Calculated properties

At the r2SCAN level, a LaPtRhGe2(100) slab [P4/nmm, #129] (d_slab = 8.5 Å) shows an E_vac − EF of 4.0 eV.

At the HISS level, a neutral Se vacancy (site 2 of 2) in VSe2 [P63/mmc] (36-atom cell) shows a maximum local spin moment of 1.946 μB.

According to HISS+SOC, SrTeO4 [P2/c, #13] has a calculated energy band gap of 4.9 eV.

According to PBEsol, an In3GaNAs3(010) slab [Cm, #8] (d_slab = 8.1 Å) has an IP of 5.1 eV.